Simulation summary

PBE0 predicts that Na$_2$NiPd$_2$Se$_4$ (space group Fmmm) has an excess enthalpy over a mechanical mixture of Fmmm Na$_2$Pd$_3$Se$_4$ and Fmmm Na$_2$Ni$_3$Se$_4$ of -0.975 meV per atom.